HSE run on L12 PdCu3 in Pm-3m, Ta substituting for Pd, 1 in 8 (remark: doubtful: it includes the strain energy of another functional's geometry) finished: substitution energy = 2.12 eV
PET-MAD-S 1.6 (machine-learned potential) run on La5CSe4 in No. 79, point defect Te_Se, 1/12 substitution finished: substitution energy = 1.05 eV
r²SCAN run on rock-salt SnTe, point defect Mg_Sn, 1/16 substitution finished: substitution energy = -1.25 eV
AM05 run on CdHg2S2Se in No. 36, point defect Te_S, 1/12 substitution (remark: doubtful: it includes the strain energy of another functional's geometry) finished: substitution energy = 0.21 eV
r2SCAN+SOC run on Rh2AgSe4 in No. 141, point defect I_Se, 1/16 substitution (remark: doubtful: it includes the strain energy of another functional's geometry) finished: substitution energy = 0.22 eV
GGA-PBEsol run on Ti3Sn in No. 221, point defect Cr_Sn, 1/8 substitution finished: substitution energy = 1.57 eV
r2SCAN+rVV10 run on wurtzite CdTe in P63mc, Mn substituting for Cd, 1 in 18 (remark: doubtful: it includes the strain energy of another functional's geometry) finished: substitution energy = -0.09 eV
HSE run on α-Sn in No. 227, point defect Be_Sn, 1/32 substitution (remark: doubtful) finished: substitution energy = 1.36 eV
r²SCAN run on ScHf2Zr4Ti in No. 123, point defect Mg_Ti, 1/4 substitution finished: substitution energy = -0.17 eV
r²SCAN run on SrAg2S2 in No. 70, point defect La_Sr, 1/6 substitution finished: substitution energy = 0.56 eV
PET-OMat-S (machine-learned potential) run on Sc5Al3 in No. 12, point defect Zn_Al (next to 12 Sc), 1/12 substitution finished: substitution energy = 0.50 eV
GGA-PBEsol run on Mg2SiO4 in No. 36, point defect Te_Mg (4-fold site), 1/20 substitution (remark: doubtful: the cell isn't fully relaxed) finished: substitution energy = 8.46 eV
GGA-PBEsol run on ZnGa2S4 in No. 111, point defect As_S, 1/16 substitution finished: substitution energy = 2.06 eV
GGA-PBEsol run on ordered In0.625Ga0.375P in No. 8, point defect Te_P (site 5 of 8), 1/24 substitution (remark: doubtful) finished: substitution energy = 0.82 eV
r2SCAN+SOC run on Ti2Mo in I4/mmm, Zr substituting for Ti, 1 in 18 finished: substitution energy = 0.18 eV
GGA-PBEsol run on TaWMo3N5 in No. 156, point defect Ti_W, 1/4 substitution finished: substitution energy = -3.88 eV
SOGGA run on Yb2FeS4 in No. 141, point defect Cu_Fe, 1/4 substitution (remark: doubtful: it includes the strain energy of another functional's geometry) finished: substitution energy = -0.65 eV
HSE run on Ti3Ta4VC4 in No. 156, point defect Hf_Ti (site 1 of 3), 1/12 substitution finished: substitution energy = 0.20 eV
TM run on 2H-NbSe2, point defect O_Se, 1/16 substitution (remark: doubtful: it includes the strain energy of another functional's geometry) finished: substitution energy = -1.87 eV
r²SCAN run on Ba2Bi2O7 in No. 74, point defect Ge_Bi (site 1 of 2), 1/8 substitution finished: substitution energy = -0.06 eV
PET-OMAD-S (machine-learned potential) run on ZrNiCuAl in No. 164, point defect Hg_Al (next to 6 Ni), 1/8 substitution finished: substitution energy = 1.30 eV
HSE run on Sc5Ge3 in P63/mcm, Ta substituting for Ge, 1 in 12 finished: substitution energy = 4.30 eV
GGA-PBEsol run on ZrSi2 in No. 15, point defect Sn_Zr, 1/10 substitution finished: substitution energy = 4.97 eV
r²SCAN run on Tl2Pb2Se3 in No. 2, point defect Bi_Pb, 1/8 substitution (remark: doubtful: it includes the strain energy of another functional's geometry) finished: substitution energy = 1.11 eV
SevenNet-0 (machine-learned potential) run on LaCu4P3 in No. 123, point defect As_P (4-fold site), 1/12 substitution (remark: doubtful: it relaxed to a cell whose proportions differ from the given one's by over 8%) finished: substitution energy = 0.25 eV
HSE run on chalcopyrite ZnSnAs2, point defect Mo_Zn, 1/8 substitution (remark: doubtful: it includes the strain energy of another functional's geometry) finished: substitution energy = 2.63 eV
vdW-DF-C09 run on RhTe6I3 in No. 167, point defect Ru_Rh, 1/4 substitution (remark: doubtful: it includes the strain energy of another functional's geometry) finished: substitution energy = 1.17 eV
SevenNet-l3i5 (machine-learned potential) run on Hf2Ge in I4/mcm, Cu substituting for Ge, 1 in 8 finished: substitution energy = 1.54 eV
r2SCAN+rVV10+SOC run on SrPt3Si2 in P6/mmm, Sn substituting for Si, 1 in 12 (remark: doubtful: it includes the strain energy of another functional's geometry) finished: substitution energy = 0.71 eV
PET-OMat-S (machine-learned potential) run on BaHf3N4 in P63/mmc, C substituting for N (3-fold site), 1 in 24 finished: substitution energy = 2.55 eV
r2SCAN+rVV10 run on P2WO8 in No. 2, point defect S_O (site 4 of 6), 1/32 substitution finished: substitution energy = 4.14 eV
HSE run on CaGe2O5 in P-1, Mg substituting for Ca, 1 in 4 finished: substitution energy = 1.60 eV